Compound & Symmetry & Case & Method & Remark & Result \\
\hline
Hf2Co4AgAu & I4/mmm & - & MS-B86bl & - & calculated band gap 0.00 eV \\
AlNi$_5$ & No. 65 & -1.5% uniaxial strain along [001] & PBEsol+DMFT & - & largest lasting moment of a d shell in the paramagnet 0.193 μB; largest instantaneous moment of a d shell 1.022 μB; mass enhancement of the quasiparticles 1.821 \\
CdCu$_2$SiSSe$_3$ & No. 8 & +1.6% uniaxial strain along [100] & optB88-vdW+U & - & calculated band gap 0.75 eV \\
Cd$_3$MgCa$_2$Sb$_4$ & No. 8 & - & GGA-PBEsol & - & volume 27.9 Å³/atom \\
GaCdAsS & No. 160 & - & LDA & - & volume 23.1 Å³/atom \\
ZnB2GeO6 & R-3 & - & RPA@r2SCAN & - & energy of formation -2.23 eV/atom \\
CoZr$_2$Si$_2$ & No. 12 & +1.6% uniaxial strain along [010] & r²SCAN & without LO-TO splitting & top optical phonon 411 cm-1 \\
Al$_6$CuIr & No. 123 & - & MACE-MPA-0 (machine-learned potential) & - & lowest optical phonon at the zone centre (negative if imaginary) 67.50 cm⁻¹ \\